DFT results

| formula | space group | method | result |
|---|---|---|---|
| NiSbTe | Pmn2<sub>1</sub> | N12 | N(E) within ~0.2 eV of E<sub>F</sub> 0.542 states/eV per atom |
| La4S2TeSeH4 | C2/m | r2SCAN | formation enthalpy -1.73 eV per atom |
| AlGaO2 | Cc | PBEsol | ε<sub>∞</sub> (isotropic average) 4.183; mean long-wavelength refractive index 2.045 |
| ordered Mg<sub>0.75</sub>Zn<sub>0.25</sub>Se<sub>0.75</sub>Te<sub>0.25</sub> | Cm | PBEsol | Voigt–Reuss–Hill shear modulus 15.29 GPa; polycrystalline Young's modulus (Hill) 41.36 GPa; largest normal-mode wavenumber at the simulation cell's Brillouin-zone center 308.7 1/cm; ΔE<sub>mix</sub> vs. Cm Zn<sub>4</sub>Se<sub>3</sub>Te and Cm Mg<sub>4</sub>Se<sub>3</sub>Te 10.33 meV per atom; Hill-averaged Poisson ratio 0.353; longitudinal acoustic velocity (polycrystalline average) 4.151 km s⁻¹ |